Computed values

We ran DFT-r2SCAN on SrCuO₂(O₂) (space group P1̄, triclinic) and found that its quadrupole coupling size (Cu) is 54.6 MHz and its highest NQR line (Cu) is 29.3 MHz. When SrCaYBiO₆ (space group P4̄n2, tetragonal) is calculated with DFT-r2SCAN, the quadrupole coupling size (Bi) is 3.78 MHz and the highest NQR line (Bi) is 0.631 MHz. We ran DFT-r2SCAN on Y2CoCuAl4 (space group Amm2) and found that its quadrupole coupling size (Cu) is 17.4 MHz and its highest NQR line (Cu) is 8.83 MHz. When Bi(SO3)F (space group P21/m) is calculated with DFT-r2SCAN, the quadrupole coupling size (S) is 36.1 MHz, the highest NQR line (S) is 18.1 MHz, the field gradient Vzz (F) is 10.9 ×10²¹ V/m² and the field gradient's asymmetry (F) is 0.05.